α-alumina, Al monovacancy (V$_\text{Al}$), charge -3, atom: Al with 6 O at 1.85 to 1.97 Å, 2.4 Å from the defect by PBEsol ΔSCF on r2SCAN geometries (remark: such values missed their lab check, which had only other elements) -> E$_{B}$(Al 2p) − E$_{B}$(Al 2p, perfect crystal) -1.60 eV
wurtzite aluminum nitride in P6$_{3}$mc, complex formed by N-site S and N-site O (S$_\text{N}$–O$_\text{N}$), charge 0, atom: Al with 1 O at 1.88 Å, 2 N at 1.93 to 1.94 Å, 1 S at 2.37 Å and 1 Al at 2.54 Å, 1.9 Å from the defect by HSE06 ΔSCF on r2SCAN geometries (remark: such values missed their lab check, which had only other elements) -> E$_{B}$(Al 2p) − E$_{B}$(Al 2p, perfect crystal) -0.64 eV
amorphous Al2O3 between TiN(001) electrodes with 5.2 more O per nm², Al atom (bonded to 1 H at 1.68 Å and 3 O at 1.74 to 1.80 Å; bonded to the added H; 2.8 Å into the amorphous Al2O3 from the electrode's outer plane) at H on O's site (1.8 Å into the amorphous Al2O3 from the electrode's outer plane) in a stack by PBEsol ΔSCF on r2SCAN geometries (remark: atoms' shifts narrowly missed their lab check; one small model of the interface; the stack has a lower, rebuilt form; the frozen core made Al's shifts 12% off in test molecules) -> E$_{B}$(Al 2p, with defect) − E$_{B}$(Al 2p, same atom without defect) 0.05 eV, Al 2p chemical shift due to initial-state effects, relative to the same atom in the defect-free system 0.20 eV, final-state contribution to the Al 2p core-level shift relative to the same atom without the defect -0.15 eV
HZO in Pc, complex formed by an O monovacancy and Hf-site Al (V$_\text{O}$–Al$_\text{Hf}$), polar orthorhombic phase, Hf and Zr in alternate (001) planes, charge +1, on the O site with 2 Hf at 2.04 to 2.13 Å and 1 Zr at 2.17 Å, atom: Al with 5 O at 1.83 to 1.93 Å, part of the defect by HSE06 ΔSCF on r2SCAN geometries (remark: such values missed their lab check, which had only other elements) -> Al 2p XPS chemical shift vs. Al on the Hf site (q = -1) 0.17 eV
amorphous Al$_{2}$O$_{3}$ on an amorphous InGaZnO$_{4}$ substrate, Al atom (bonded to 6 O at 1.88 to 2.20 Å; 0.6 Å into the amorphous Al2O3 from the interface) in a stack by PBEsol ΔSCF on HSE06 geometries (remark: atoms' shifts narrowly missed their lab check; one small model of the interface; the frozen core made Al's shifts 12% off in test molecules) -> Al 2p XPS peak shift towards higher binding energy from the average position inside the amorphous Al$_{2}$O$_{3}$ 0.40 eV, initial-state Al 2p CLS (vs. a-Al$_{2}$O$_{3}$ interior average) 0.62 eV, Al 2p final-state shift vs. the mean BE inside the a-Al$_{2}$O$_{3}$ layer -0.22 eV
diamond cubic Si in Fd-3m, Al on Si's site next to interstitial H, charge 0, atom: Al with 1 H at 1.70 Å and 4 Si at 2.38 to 3.07 Å, part of the defect by r2SCAN ΔSCF (remark: such values missed their lab check, which had only other elements; one k-point can split like atoms by about 0.3 eV) -> Al 2p XPS chemical shift vs. Al on the Si site (q = -1) 1.13 eV, initial-state Al 2p binding-energy shift with respect to the Al_Si defect with charge -1 1.02 eV, final-state relaxation contribution to the Al 2p BE shift (reference: Al on the Si sublattice at charge -1) 0.11 eV
Al2O3 on Ga-terminated GaSb(001), Al atom (bonded to 6 O at 1.89 to 2.09 Å; 2.3 Å into the amorphous Al2O3 from the interface) in a stack by r2SCAN ΔSCF on HSE06 geometries (remark: atoms' shifts narrowly missed their lab check; one small model of the interface; the frozen core made Al's shifts 12% off in test molecules) -> Al 2p XPS peak shift towards higher binding energy from the average position inside the amorphous Al$_{2}$O$_{3}$ -0.28 eV
amorphous Al2O3 on amorphous InGaZn4O7, Al atom (bonded to 4 O at 1.75 to 1.83 Å; 1.5 Å into the amorphous Al2O3 from the interface) in a stack by r2SCAN ΔSCF on HSE06 geometries (remark: atoms' shifts narrowly missed their lab check; one small model of the interface; the frozen core made Al's shifts 12% off in test molecules) -> Al 2p XPS peak shift towards higher binding energy from the average position inside the amorphous Al$_{2}$O$_{3}$ 0.14 eV
Al2O3 on 4H-SiC(0001), Al atom (bonded to 3 O at 1.81 to 1.85 Å and 1 C at 2.02 Å; 1.3 Å into the amorphous Al2O3 from the interface at the C face (000-1) of 4H-SiC) in a stack by PBEsol ΔSCF on HSE06 geometries (remark: atoms' shifts narrowly missed their lab check; one small model of the interface; the frozen core made Al's shifts 12% off in test molecules) -> Al 2p XPS peak shift towards higher binding energy from the average position inside the amorphous Al$_{2}$O$_{3}$ -0.20 eV, initial-state Al 2p CLS (vs. a-Al$_{2}$O$_{3}$ interior average) 0.24 eV, Al 2p final-state shift vs. the mean BE inside the a-Al$_{2}$O$_{3}$ layer -0.44 eV
(100)-oriented orthorhombic Hf$_{0.5}$Zr$_{0.5}$O$_{2}$ on amorphous Al$_{2}$O$_{3}$, Al atom (bonded to 1 H at 1.69 Å and 4 O at 1.84 to 1.92 Å; bonded to the added H; 3.6 Å into the amorphous Al2O3 from the interface) at interstitial H (charge -1; 2.3 Å into the amorphous Al2O3 from the interface) in a stack by r2SCAN ΔSCF on HSE06 geometries (remark: atoms' shifts narrowly missed their lab check; one small model of the interface; the alloy is an ordered stand-in; includes a wider rearrangement of the stack; atoms move off their sites; the frozen core made Al's shifts 12% off in test molecules) -> Al 2p core-electron binding energy shift (ΔCEBE), zeroed at the interior average of the amorphous Al$_{2}$O$_{3}$ film without the defect -0.51 eV
amorphous Al$_{2}$O$_{3}$ on an amorphous In$_{3}$GaZn$_{2}$O$_{8}$ substrate, Al atom (bonded to 5 O at 1.79 to 1.94 Å; 2.3 Å from the defect's centre; 5.5 Å into the amorphous Al2O3 from the interface) at an O vacancy (charge 0; 4.2 Å into the amorphous Al2O3 from the interface) in a stack by r2SCAN ΔSCF on HSE06 geometries (remark: atoms' shifts narrowly missed their lab check; one small model of the interface; the frozen core made Al's shifts 12% off in test molecules) -> E$_{B}$(Al 2p, with defect) − E$_{B}$(Al 2p, same atom without defect) -0.26 eV
amorphous Al$_{2}$O$_{3}$ on an amorphous SiO$_{2}$ substrate, Al atom (bonded to 4 O at 1.72 to 1.88 Å; 3.9 Å from the defect's centre; 4.7 Å into the amorphous Al2O3 from the interface) at interstitial H (charge +1; 5.1 Å into the amorphous Al2O3 from the interface) in a stack by PBEsol ΔSCF on HSE06 geometries (remark: atoms' shifts narrowly missed their lab check; one small model of the interface; includes a wider rearrangement of the stack; the frozen core made Al's shifts 12% off in test molecules) -> E$_{B}$(Al 2p, with defect) − E$_{B}$(Al 2p, same atom without defect) 0.32 eV, Al 2p chemical shift due to initial-state effects, relative to the same atom in the defect-free system 0.30 eV, final-state contribution to the Al 2p core-level shift relative to the same atom without the defect 0.02 eV
(100)-oriented orthorhombic HfO$_{2}$ on amorphous Al$_{2}$O$_{3}$, Al atom (bonded to 5 O at 1.76 to 1.95 Å; 5.0 Å into the amorphous Al2O3 from the interface) in a stack by PBEsol ΔSCF on HSE06 geometries (remark: atoms' shifts narrowly missed their lab check; one small model of the interface; the frozen core made Al's shifts 12% off in test molecules) -> Al 2p XPS peak shift towards higher binding energy from the average position inside the amorphous Al$_{2}$O$_{3}$ -0.05 eV, initial-state Al 2p CLS (vs. a-Al$_{2}$O$_{3}$ interior average) -0.03 eV, Al 2p final-state shift vs. the mean BE inside the a-Al$_{2}$O$_{3}$ layer -0.02 eV
Al$_{0.25}$Ga$_{0.75}$N(0001)–Al$_{2}$O$_{3}$ interface structure, Al atom (bonded to 1 O at 1.81 Å and 3 N at 1.89 to 1.91 Å; 0.8 Å into the Al0.25Ga0.75N from the interface at the Ga face (0001) of Al0.25Ga0.75N) in a stack by r2SCAN ΔSCF on HSE06 geometries (remark: atoms' shifts narrowly missed their lab check; one small model of the interface; the glass has partly ordered; the frozen core made Al's shifts 12% off in test molecules) -> Al 2p core-electron binding energy shift (ΔCEBE), with the Al$_{0.25}$Ga$_{0.75}$N interior average set to zero 0.32 eV
zinc-blende aluminum arsenide, As-site C (C$_\text{As}$), charge -1, atom: Al with 1 C at 2.01 Å and 3 As at 2.53 Å, 2.0 Å from the defect by r2SCAN ΔSCF (remark: such values missed their lab check, which had only other elements) -> E$_{B}$(Al 2p) − E$_{B}$(Al 2p, perfect crystal) -0.28 eV, initial-state Al 2p binding-energy shift with respect to the pristine crystal -0.38 eV, final-state contribution to the Al 2p core-level shift relative to the perfect crystal 0.10 eV
Ru/a-Al$_{2}$O$_{3}$/Ru junction with (0001)-oriented electrodes, Al atom (bonded to 5 O at 1.77 to 1.98 Å; 3.7 Å into the amorphous Al2O3 from the electrode's outer plane) in a stack by LAK ΔSCF on r2SCAN geometries (remark: atoms' shifts narrowly missed their lab check; one small model of the interface; the stack has a lower, rebuilt form; the shift's zero is unsure by a few tenths of an eV; the frozen core made Al's shifts 12% off in test molecules) -> Al 2p core-level shift with respect to the mean binding energy in a-Al$_{2}$O$_{3}$ 3–5.5 Å from the metal -0.10 eV
GaN(0001)–Al$_{2}$O$_{3}$ interface structure, Al atom (bonded to 3 O at 1.76 to 1.80 Å and 1 N at 1.86 Å; 0.9 Å into the amorphous Al2O3 from the interface at the N face (000-1) of GaN) in a stack by HSE06 ΔSCF (remark: atoms' shifts narrowly missed their lab check; one small model of the interface; the glass has partly ordered; the frozen core made Al's shifts 12% off in test molecules) -> Al 2p XPS peak shift towards higher binding energy from the average position inside the amorphous Al$_{2}$O$_{3}$ -0.22 eV
wurtzite ZnO in P63mc, Al on Zn's site next to Na on Zn's site, charge 0, atom: Al with 4 O at 1.75 to 1.80 Å, part of the defect by r2SCAN ΔSCF (remark: such values missed their lab check, which had only other elements) -> Al 2p XPS chemical shift vs. Al on the Zn site (q = +1) -0.55 eV, initial-state Al 2p binding-energy shift with respect to the Al_Zn defect with charge +1 -0.57 eV, final-state relaxation contribution to the Al 2p BE shift (reference: Al on the Zn sublattice at charge +1) 0.02 eV
overlayer of Al$_{2}$O$_{3}$ on (001)-oriented In$_{0.5}$Ga$_{0.5}$As terminated by arsenic atoms, Al atom (bonded to 4 O at 1.72 to 1.88 Å; 1.8 Å into the amorphous Al2O3 from the interface) in a stack by HSE06 ΔSCF (remark: atoms' shifts narrowly missed their lab check; one small model of the interface; the alloy is an ordered stand-in; the frozen core made Al's shifts 12% off in test molecules) -> Al 2p XPS peak shift towards higher binding energy from the average position inside the amorphous Al$_{2}$O$_{3}$ -0.56 eV
non-crystalline Al$_{2}$O$_{3}$ on top of a single WSe$_{2}$ monolayer, Al atom (bonded to 5 O at 1.72 to 2.12 Å; 5.0 Å into the amorphous Al2O3 from the interface) in a stack by HSE06 ΔSCF on HSE06+D3(BJ) geometries (remark: atoms' shifts narrowly missed their lab check; one small model of the interface; the frozen core made Al's shifts 12% off in test molecules) -> Al 2p XPS peak shift towards higher binding energy from the average position inside the amorphous Al$_{2}$O$_{3}$ 0.00 eV